[HSE] tetragonal AgPtZr4(101) slab (P4/mmm, #123), 9.5 Å film: calculated E_gap = 0.0 eV
[LAK] γ-TiAl (P4/mmm): average DOS within approximately ±0.4 eV of the Fermi level = 0.776 states/eV per atom
[r²SCAN] CsCl-type CoSi (Pm-3m, #221): average DOS within approximately ±0.4 eV of the Fermi level = 0.492 states/eV per atom, near-EF spin polarization = -63.62 %, maximum site-projected spin moment = 0.963 Bohr magnetons
[r²SCAN] orthorhombic GaIn3P4 (I2_12_12_1, #24), V_P (q = 0) (next to 2 Ga and 2 In), 32-atom cell, from the pure elements (remark: doubtful: it includes the strain energy of another functional's geometry): formation enthalpy = 2.9 eV